DFT results

compound, space group, case, method, result
KB2AsO6, R-3, -, DFT (PBEsol), softest optical mode frequency at q = 0 (negative if unstable) 116.9 cm^-1; average ε∞ 3.038; direction-averaged n(0) 1.743; optical anisotropy Δn (ne − no) -0.242
HgI, I4/mmm, -, HSE06+D3(BJ), softest optical mode frequency at q = 0 (negative if unstable) 11.75 cm^-1
Ti2ZnGa, P4/mmm, -, PET-MAD-S 1.6 (machine-learned potential), softest optical mode frequency at q = 0 (negative if unstable) 157.8 cm^-1
LuAgO2, P6_3/mmc, -, r2SCAN+D3(BJ), softest optical mode frequency at q = 0 (negative if unstable) 19.63 cm^-1; average ε∞ 4.864; direction-averaged n(0) 2.205; optical anisotropy Δn (ne − no) -0.067
TiNbSnC, P6_3mc, -, DFT (PBEsol), softest optical mode frequency at q = 0 (negative if unstable) 72.11 cm^-1; phonon-limited in-plane resistivity ρab at 300 K 18.13 μΩ·cm; phonon-limited electrical resistivity ρc at 300 K 52.72 μΩ·cm; electron-phonon coupling strength λ 0.497; average distance an electron travels between collisions at 300 K 5.937 nm
Sr2LaNbO6, Fm-3m, -, r2SCAN meta-GGA, softest optical mode frequency at q = 0 (negative if unstable) -209.2 cm^-1; average ε∞ 4.233; direction-averaged n(0) 2.057; optical anisotropy Δn (ne − no) 0.000
Ta2AlC MAX phase, -, -3% biaxial strain in the (11-20) plane, DFT (PBEsol), softest optical mode frequency at q = 0 (negative if unstable) 70.22 cm^-1
InSBr, Pmn2_1, -, rVV10, softest optical mode frequency at q = 0 (negative if unstable) 34.59 cm^-1